Compound & Symmetry & System & Method & DMFT plasma energy from the partial conductivity sum rule with a cutoff of 0.5 eV [eV] \\
\hline
Cu2Sb-type MnAlGe & P4/nmm & double counting: fixed, kelvin: 600, wavelength: 633 & r²SCAN+DMFT at 600 K with a fixed double counting, paramagnetic, from the conductivity under 0.5 eV & 2.74 \\